Simulation summary

Compound, Space group, Method, Result
In3RuLa2, P63/mmc, r2SCAN meta-GGA, Re(ε) at 633 nm 7.9; dielectric loss factor ε″ at 633 nm wavelength 26
CoFeTa, Imma, r2SCAN meta-GGA, wavelength of the reflectance dip 400 nm; reflectivity at the dip 53 %